DFT results

CaIr2O6 [P-31m] / r²SCAN (remark: doubtful) / lowest zone-centre optic mode frequency (negative when imaginary) -224.5 cm^-1
ilmenite-type ZnGeO3 [R-3] / r2SCAN+D3(BJ) / E_f -1.83 eV per atom
MgTi2O5 [Cmcm] / HSE06 / calculated bandgap energy 4.53 eV; vs experiment: band gap 3.4 eV (pseudobrookite)
cubic KSrRhH6 [F-43m] / RS-DDH / calculated minimum direct energy gap 5.637 eV
tetragonal ordered Sr0.25Ca0.75S [P4/mmm] / vdW-DF2 / lowest zone-centre optic mode frequency (negative when imaginary) 74.04 cm^-1
tetragonal Nb2VMn3 [P4/mmm] / r2SCAN+rVV10 / atomic volume 13.3 Å3/atom
rhombohedral In3AlP3Sb [R3m], +1.12% [0001]/[11-20] shear strain / r²SCAN / lowest zone-centre optic mode frequency (negative when imaginary) 34.90 cm^-1
rhombohedral Nb2AlC [R-3m] / PET-OMat-S (machine-learned potential) / atomic volume 15.0 Å3/atom
orthorhombic CaHg [Cmcm] / AM05 / N(E) within ~0.2 eV of EF 0.835 states/eV per atom / average electron speed at the Fermi level 4.086 10⁵ m/s
CsKBr2 [R-3m] / HSE06 / calculated minimum direct energy gap 5.399 eV / hole effective mass (harmonic mean over directions) 1.586 m0
triclinic Zr3PtS4Se2Te2 [P1] / HSE06+D3(BJ) / calculated minimum direct energy gap 0.945 eV / hole effective mass (harmonic mean over directions) 0.335 m0
cubic NbRhSb [F-43m] / r2SCAN-L / magnetization M 0.33 Bohr magnetons per atom
TiCrNiAl [F-43m], -2.4% uniaxial strain along [001] / AM05+SOC / magnetization M 0.41 Bohr magnetons per atom
Nb6C2ON3 [Cm], -2.4% biaxial strain in the (001) plane / HSE06 / calculated bandgap energy 0.00 eV
W2NbIr [P42/mmc] / r²SCAN / crystal density 16.97 g/cc / mean nearest-neighbour (NN) spacing 2.586 Å / a-axis length 5.053 Å / unit-cell edge length c 5.002 Å / ⟨d⟩ from the W site to its 14 NNs 2.925 Å
trigonal CuNiIn3 [P3m1], lattice parameters set to PdNiIn3 values / TM / N(E) within ~0.2 eV of EF 0.252 states/eV per atom